Simulation summary

Formula  Symmetry  System  Functional  Remark  Result  experimental value
LaSi2NbO8  I-4m2  +1.5% biaxial strain in the (001) plane  PBE0@PBE  -  computed band-gap energy 5.0 eV  -
SnGeO4  P2/c  -1% biaxial strain in the (001) plane  WC  -  strain energy Es 2.235 meV/atom; ⟨σ∥⟩ (tension positive) -3.435 GPa  -
tetragonal Mn3Sn  I4/mmm  -  LDA  -  D(E) averaged from about 0.2 eV below to about 0.2 eV above EF 0.746 states/eV per atom; ⟨vF⟩ 2.298 10⁵ m/s; spin polarization around the Fermi energy -57.16 %; highest spin magnetic moment among all atomic sites 2.747 Bohr magnetons  Mn3Sn (phase not stated): ordered moment = 3 μB (for Mn, approximate, non-collinear 120 degree order)
WVS4  P-3m1  -2% biaxial strain in the (0001) plane  PBE+D3(BJ)  -  D(E) averaged from about 0.4 eV below to about 0.4 eV above EF 0.311 states/eV per atom; spin polarization around the Fermi energy -11.83 %; highest spin magnetic moment among all atomic sites 0.605 Bohr magnetons; strain energy Es 12.04 meV/atom; ⟨σ∥⟩ (tension positive) -5.627 GPa  -
trigonal ordered Al0.5In0.5N  P3m1  -  PBE  -  theoretical density 5.319 g/cm^3; mean NN distance 1.967 Å; lattice parameter a 3.336 Å; length of lattice vector c 5.499 Å; average distance from the In site to its 4 nearest neighbors 2.137 Å  -
hexagonal CdIn  P-6m2  -  PBE  without LO-TO splitting  highest Γ-point phonon frequency 99 cm⁻¹  -
tetragonal MgZnSi2As4  I-4  -3.6% strain along the [110] axis, no transverse cell relaxation  MACE-MPA-0 (machine-learned potential)  -  strain energy Es 11.16 meV/atom; uniaxial stress σ (positive in tension) -4.359 GPa  -
orthorhombic CeSi  Pnma  -3% strain along the [010] axis, no transverse cell relaxation  PBE  -  D(E) averaged from about 0.2 eV below to about 0.2 eV above EF 2.697 states/eV per atom; spin polarization around the Fermi energy 50.53 %; highest spin magnetic moment among all atomic sites 0.604 Bohr magnetons; strain energy Es 8.655 meV/atom; uniaxial stress σ (positive in tension) -3.975 GPa  -
Mo3Cr3C4  Amm2  -  PBE  -  highest spin magnetic moment among all atomic sites 0.810 Bohr magnetons  -
trigonal Mg4GeSiO8  P3m1  +1.6% strain along the [0001] axis, no transverse cell relaxation  PBEsol+D3  -  computed band-gap energy 3.8 eV  -
monoclinic TiMo7  C2/m  under uniaxial strain of -2% in the [001] direction  PBEsol  -  D(E) averaged from about 0.2 eV below to about 0.2 eV above EF 0.511 states/eV per atom  -
trigonal B2NP  P3m1  -  PBEsol  -  theoretical density 3.181 g/cm^3; mean NN distance 1.689 Å; lattice parameter a 2.876 Å; length of lattice vector c 4.853 Å; mean first-shell distance at the B site 1.696 Å  -
MoHg7  Fm-3m  -  PBEsol  -  volume 20 Å³/atom  -
Ag5CdSn2  Pmm2  -  PET-MAD-S 1.6 (machine-learned potential)  -  minimum optical phonon frequency ω_min at the Γ point (imaginary modes negative) 47.95 cm⁻¹  -
tetragonal BaSr2Sn3O9  P4/mmm  -  PBE0@PBE  -  computed band-gap energy 3.6 eV  -
tetragonal Sr2TiN2Br2  I4/mmm  -  HSE06  -  computed direct band gap 1.377 eV  -